bare Cu(111), reaction SiH2I2 → SiH2I* + I* at a full inhibitor layer of aniline (bound by aniline → C6H6N* + ½ H2; 5.4 per nm²), less one molecule per cell,, 1.48 nm² cell by r2SCAN+rVV10 (remark: not checked against measurements; the top may be a constrained point on the way into the layer) → TS energy relative to separated reactants 0.02 eV
[TiO(OH)$_4$]²⁻ anion in water, square pyramidal, singlet by B3LYP-D4/C-PCM with 12 explicit outer waters → average Ti=O bond length 1.695 Å, average titanium–hydroxide bond distance 1.985 Å, average number of HBs donated to the outer solvating waters 2.5, avg. no. of H-bonds accepted from outer H₂O 9
hydrogenated amorphous silicon carbonitride (a-SiCN:H, 39 at.% H, Si$_{36}$N$_{22}$C$_{28}$H$_{54}$ cell), reaction Si-N + HBr → Si-Br + H-N of one molecule with one Si-N bond, at one 1.77 Å bond picked for a low transition state, with the attacked Si bonded to 1 H, 1 N and 2 C, and the leaving N to 1 H and 2 Si at angles of 114° and 121° to the bond by r2SCAN+rVV10 (remark: the glass is a bond-switching model) → calculated Γ-point band gap of the cell before the molecule is introduced 3.94 eV, calculated Γ-point electronic gap of the cell in the initial state (molecule in place, not yet reacted) 3.86 eV, calculated band gap E$_g$ of the simulation cell (Γ point, product) 3.81 eV
SiO$_2$-covered Si(001) (model #2), Si atom (bonded to 1 H at 1.49 Å, 1 O at 1.63 Å and 2 Si at 2.29 to 2.31 Å; bonded to the added H; 2.3 Å into the Si from the interface) at an O vacancy with added H (charge -1; 1.1 Å into the Si from the interface) in a stack by r2SCAN ΔSCF on HSE06 geometries (remark: atoms' shifts narrowly missed their lab check; one small model of the interface; the passivant doesn't stay bonded at the defect; the frozen core made Si's shifts 12% too large in test molecules) → Si 2p chemical shift relative to the same atom in the absence of the defect -0.76 eV